Calculated properties

Task: estimate the PBEsol result for wurtzite AlN alloyed with Si at 2.08% of the metal sites and C at 2.08% of the non-metal sites (σ = 0, single SQS configuration, Al47SiCN47) (remark: the same calculation in r2SCAN+rVV10 missed its lab check).
Answer: optical permittivity perpendicular to c 4.59 and optical permittivity along c 4.83

Q: What does rev-vdW-DF2 give for the band of the skeletal bend at C bonded to Mo and O (mixed with the skeletal bend at Mo bonded to five C and O; the 3rd highest in wavenumber of 4 such; one mode per cell) at the reacting site after the step Mo(CO)6 → Mo(CO)5* + CO on α-cristobalite SiO2(101) surface with 4.9 single silanol groups per nm² (cell area 1.6 nm²) (remark: such values missed their lab check in r2SCAN+rVV10; the product may have lower forms)?
A: The harmonic wavenumber is 462 cm-1.

Task: estimate the ωB97M-V//PBE0-D3(BJ) result for the gas-phase reaction BiH2Me → BiH + CH4 (remark: not checked against measurements; spin-orbit coupling is treated only roughly).
Answer: reaction enthalpy at 298 K -30.4 kJ/mol, Gibbs energy of reaction at 298 K and 1 bar -62 kJ/mol, Gibbs energy of reaction at 500 K and 1 bar -84 kJ/mol and Gibbs energy of reaction at 700 K and 1 bar -104 kJ/mol

Task: estimate the transition-state theory on HSE06-D3(BJ)//r2SCAN+rVV10 result for tricarbonyl(trimethylenemethane)ruthenium adsorbed on a full inhibitor layer of (dimethylamino)trimethylsilane (bound by SiMe3(NMe2) + H* → SiC3H9* + C2H7N; 2.0 per nm²), less one molecule per cell, on β-Si3N4(0001) with 6.0 OH and 6.0 NH per nm² (1.50 nm² cell, gas at 10 Pa) (remark: not checked against measurements; the slab has a lower form; with estimated vibrations).
Answer: log10 of the equilibrium fractional coverage by the intact molecule, ignoring reactions (250 °C) -7.4

Task: estimate the r2SCAN result for the jump of one host Al atom into a neighboring Al vacancy in Al5W (space group P6322) (2.81 Å jump with fractional vector 0.33, 0.67, 0, from the 2b Al site to the 2d Al site) (remark: not checked against measurements).
Answer: energy barrier 0.49 eV and energy barrier of the reverse jump 0.67 eV

Task: estimate the HISS result for interstitial O in a-InGaZnO4 at a reduced density of 5.24 g/cm³ (at a site where it rests at charge 0 as a peroxide ion, with O bonded to Ga at 1.87 Å, Zn at 2.11 Å, and O bonded to Ga at 1.91 Å, In at 2.54 Å) (remark: a learned potential made the glass; not checked against measurements, and a related check on crystals missed; one site in one model).
Answer: transition level below conduction band (0/-2) 1.65 eV and transition level above valence band (0/-2) 1.57 eV

Task: estimate the PBE0-D3(BJ)/SMD//B3LYP-D4 with 12 explicit outer waters result for the half-cell reaction [VO(OH)(H2O)4]⁺ + H⁺ + e⁻ → [V(OH)2(H2O)4]⁺ in water (remark: the method's mean absolute error on like measurements is 0.19 V).
Answer: standard reduction potential vs SHE 0.54 V

Q: What does RPBE give for interstitial C at the (10 -9 -1 7)/(5 -11 6 7) asymmetric grain boundary (22°) of hcp Ru (ML-potential energy ranking 2 of 101 (1 = lowest energy), solute loading 0.84 atoms per nm²) (remark: not checked against measurements; the solute changed the boundary's structure; includes a gain of the host's own)?
A: The segregation energy from its most stable site in bulk Ru (negative if bound) is -1.59 eV.

Q: What does harmonic transition-state theory on r2SCAN+rVV10//rev-vdW-DF2 give for the dissociation of adsorbed CHCHCHCHC(C)O into adsorbed CCHCHCHC(C)O and H on Ir(211) (remark: the same calculation in rev-vdW-DF2 missed its lab check on barriers)?
A: The log10 of the forward rate constant in s⁻¹ (200 °C) is 5.5, the log10 of the forward rate constant in s⁻¹ (300 °C) is 6.8, the log10 of the forward rate constant in s⁻¹ (400 °C) is 7.7 and the log10 of the backward rate constant in s⁻¹ (300 °C, per site at unit coverages) is 5.1.

Q: What does PBEsol + non-self-consistent spin-orbit coupling on rescaled r2SCAN geometries give for a free-standing 0.76 nm thick (111) film of RuSi (space group Pm-3m) (9 atomic layers, both faces Si-terminated, 300 K, current along [10-1]) (remark: not checked against measurements)?
A: The ballistic conductance per width (Fermi level shifted by -0.2 eV) is 7.33 G₀/nm, the ballistic conductance per width (Fermi level shifted by -0.1 eV) is 7.09 G₀/nm, the ballistic conductance per width (Fermi level shifted by +0.1 eV) is 5.84 G₀/nm and the ballistic conductance per width (Fermi level shifted by +0.2 eV) is 3.87 G₀/nm.

Task: estimate the r2SCAN on r2SCAN+rVV10 geometries result for an F atom (in FN; bonded to N) of reacted NF3 (split into FN (on Si) and 2 × F (on Si)) on (2×1)-reconstructed Si(100) surface with each dimer atom capped by one H (coverage 0.85 × 10¹⁴ cm⁻²) (remark: other products may be lower; less sure, as electrons probably drifted into a level that the hole pulls down).
Answer: Bader charge of F (with the core hole, counting its charge) 0.11 e and adsorbate's gain of Bader electrons with the core hole (which overstates the charge transfer) 0.57

Q: What does r2SCAN+rVV10 give for one Ar atom in amorphous carbon-doped silicon oxide (SiCOH) with a methyl/Si molar ratio of two thirds (represented by Si27C18O45H54) (TS geometry at one supercell's bottleneck, centred 1.14 Å from the nearest atom of the empty host, with a closest Ar–H contact of 2.66 Å) (remark: the glass is a bond-switching model)?
A: The Bader charge of Ar is -0.01 e, the largest displacement of an atom of the glass is 2.09 Å and the strain energy of the glass is 0.58 eV.

Task: estimate the r2SCAN result for interstitial H (charge 0; as H on metal; nearest metals Ga at 2.1 Å, Ga at 2.1 Å, Ga at 2.6 Å, Ga at 3.0 Å and Ga at 3.1 Å) in amorphous InGaO_x (In/Ga = 1/5) (remark: not checked against measurements; a learned potential made the glass; this form is never the stable one in HSE06).
Answer: standard deviation of the whole ESR pattern from In, Ga and H hyperfine splittings 22.8 mT, standard deviation of the whole ESR pattern from In, Ga and H hyperfine splittings (without the nucleus that adds most) 7.9 mT and participation ratio of the spin (as a share of a cell of about 180 atoms) 0.022

Task: estimate the PBEsol ΔSCF on r2SCAN+rVV10 geometries result for a surface Hf atom (bonded to 6 O, and to F of the adsorbate; 1.3 Å below the adsorbate-free surface's top heavy atom; one of 2 alike) beside intact adsorbed WF6 on clean monoclinic HfO2(-111) slab (coverage 0.76 × 10¹⁴ cm⁻²) (remark: its lab check passed, but had no case like this; at best metastable, as a reacted form is lower; less sure for a transition metal in a compound).
Answer: core-level Hf 4f7/2 binding-energy shift (relative to the substrate's own line) 0.14 eV

Q: What does HISS give for oxygen interstitial (O_i) in a-In-Ga-Zn-O with In:Ga:Zn = 5:1:6 (at a site where it rests at charge 0 as a peroxide ion, with O bonded to In at 2.17 Å, Zn at 2.21 Å, In at 2.55 Å, and O bonded to In at 2.13 Å, In at 2.38 Å, In at 2.41 Å) (remark: a learned potential made the glass; not checked against measurements, and a related check on crystals missed; a single hole may be bound too weakly; one site in one model)?
A: The transition level below conduction band (0/-1) is 0.32 eV, the transition level below conduction band (-1/-2) is 1.44 eV, the transition level above valence band (0/-1) is 2.62 eV and the transition level above valence band (-1/-2) is 1.50 eV.

Task: estimate the r2SCAN result for the hexagonal stacking inclusion, four layers thick, on (111) in AlP (space group #216) (both boundaries taken together, periodic images 51 Å apart) (remark: not checked against measurements; a shift away from the gap comes only from the repetition).
Answer: calculated band gap narrowing 0.010 eV, valence band edge relative to the perfect crystal's 0.052 eV and conduction band edge relative to the perfect crystal's 0.042 eV